| formula | symmetry | system | theory | remark | result |
|---|---|---|---|---|---|
| nickel | Fm-3m, No. 225 | freestanding [110]-oriented nanowire, 0.61 nm in diameter,, 7 atoms per unit cell, T = 300 K, transport along the wire axis | RPBE on rescaled PBEsol geometries | not checked against measurements | ballistic Landauer conductance 7.91 G₀; Sharvin conductance per unit area 1.96 ×10¹⁵ S/m²; ballistic conductance per unit area relative to bulk 1.13; CRTA conductivity divided by the bulk value at identical τ 1.14; ratio of majority-spin to total ballistic conductance 32 % |
| titanium disilicide | Cmcm, No. 63 | freestanding [100]-oriented nanowire, 1.36 nm in diameter,, periodic Ti12Si24 cell of 36 atoms, current parallel to the wire, at 300 K | PBEsol on rescaled r2SCAN geometries | not checked against measurements; functionals differ widely on its moments; its moments gain little, and may vanish with more k-points | ballistic-limit conductance (chemical potential shift Δμ = -0.2 eV) 7.91 G₀; ballistic-limit conductance (chemical potential shift Δμ = -0.1 eV) 9.16 G₀; ballistic-limit conductance (chemical potential shift Δμ = +0.1 eV) 6.68 G₀; ballistic-limit conductance (chemical potential shift Δμ = +0.2 eV) 6.75 G₀ |